First-principles data

At the r2SCAN+D3(BJ)-ATM level, LiCuIn2Te4 (I-42m) (remark: doubtful) shows a CBM effective mass of 0.11 m0.
At the GGA-PBEsol level, AgRbO₂ (Cmcm, No. 63) shows a static dielectric constant of 6.7.
At the GGA-PBEsol level, NbTaSb₂ (Pmm2, No. 25) shows a ΔHf of -0.11 eV per atom.
According to TPSS, Hf3IrAl3Si2 (P-62m) has a mean atomic volume of 16.4 Å³ per atom.
According to r²SCAN, CdPbAgNaCl₆ (R3, No. 146) (remark: doubtful) has an orientationally averaged effective hole mass (harmonic average) of 4.992 m0.
At the HISS level, Ta₂BaO₆ (Pbam, No. 55) shows a polycrystalline shear wave velocity of 3.091 km/s and a Debye temperature from elastic constants of 428.2 K.
According to r²SCAN, ZrO₂ (C2/m, No. 12) (cell parameters taken from SnO₂) (remark: without LO-TO splitting) has a top zone-centre optical mode of 814 cm⁻¹. Experiment gives unstrained ZrO2 (monoclinic, P21/c) a highest zone-centre phonon of 757 cm⁻¹ (highest Raman-active mode, Raman spectroscopy).
According to r2SCAN+rVV10, Sn₂Pb₂S₃Te (Cm, No. 8) has a CBM effective mass of 0.26 m0.
According to BEEF-vdW, Pt₅S₃Se₅Te₂ (P3m1, No. 156) (under 2 GPa) has a mean atomic volume of 21.4 Å³ per atom.
According to r²SCAN, Pd₄PtNiMg₆ (I4/mmm, No. 139) (uniaxial [001] strain of +1.6%) has a mean transverse strain ε_trans of -0.593 %.
At the HSE06 level, Mo₂SrSi₂C (P4/mmm, No. 123) shows a density of states within about 0.4 eV of the Fermi energy of 0.275 states/eV per atom.
At the r²SCAN level, Bi₂Sr₄O (I4/mmm, No. 139) shows a ΔHf of -1.72 eV per atom.